| formula | space group | case | measured | theory | remark | result |
|---|---|---|---|---|---|---|
| ordered SnS1.5Se0.5 | - | iodine replacing selenium (I_{Se}) in a sheet, 1/6 substitution | - | r2SCAN+D3(BJ)-ATM | doubtful | substitutional energy 0.20 eV |
| HfZrS3Se | C2/m | sheet, 3 layers | - | r2SCAN+rVV10 | - | VBM depth below vacuum 6.38 eV |
| orthorhombic MnFe2Ga intermetallic | Immm | - | - | PBEsol+DMFT | - | calculated band gap Eg 0.00 eV |
| tetragonal Nb5Ga3 intermetallic | I4/mcm | - | band gap = 0 eV (tetragonal, a metal, no gap) | hybrid DFT (HSE06) | - | calculated band gap Eg 0.00 eV |
| Zr5TiZn6 | Cmmm | (010) surface, 20.7 Å film | - | DFT-LDA | - | density of electronic states g(E) within roughly 0.2 eV on either side of the Fermi level 0.619 states/eV per atom |
| Sn3Si4 | C2/m | neutral Sn interstitial, 42-atom cell, Si-rich | - | DFT-LDA | doubtful: it includes the strain energy of another functional's geometry | E_form 2.35 eV |
| YSc4AlN6 | C2/m | neutral Sc vacancy (site 2 of 2), 36-atom cell | - | DFT (PBEsol) | doubtful | net magnetic moment of the simulation cell (spin only) 0.427 μB; maximum local spin moment 0.105 μB |
| tetragonal Ti4Zr2Co5Rh intermetallic | I4/mmm | - | - | hybrid DFT (HSE06) | doubtful: it includes the strain energy of another functional's geometry | E_f -0.23 eV per atom |
| Pd2Au6Al | C2/m | (110) surface, 5.8 Å film | - | hybrid DFT (HSE06) | doubtful: it includes the strain energy of another functional's geometry | surface energy γ 1.05 J/m^2 |
| Co3Pt3Ni2 | Immm | - | - | EAM (force field) | without LO-TO splitting | ω_max(Γ) 266 cm-1 |
| orthorhombic HfSnSi2O8 | Cmmm | neutral oxygen-site vacancy (V_{O}) (next to 2 Si), 24-site supercell, all Δμ = 0 relative to the elemental phases | - | hybrid DFT (HSE06) | - | E_form 6.43 eV |
| cubic RhPt3 intermetallic | Pm-3m | - | - | WC | - | density of electronic states g(E) within roughly 0.2 eV on either side of the Fermi level 1.806 states/eV per atom; ⟨vF⟩ 3.458 10⁵ m/s |
| FeZn2 | Cmcm | (001) surface, 4.2 Å film | - | hybrid DFT (HSE06) | - | net spin moment 0.98 μB/atom |
| Rh2O3(II)-type Al2O3 | - | antimony replacing aluminum (Sb_{Al}), 1/16 substitution | - | hybrid DFT (HSE06) | - | substitutional energy 7.88 eV |
| Co2PtNi | I4/mmm | - | - | DFT (r2SCAN) | - | cell length a 3.592 Å; c lattice constant 7.464 Å |
| monoclinic potassium silver gold sulfide (K2AgAuS2) | C2/m | - | - | TASK | - | orientationally averaged effective hole mass (harmonic average) 1.191 m₀ |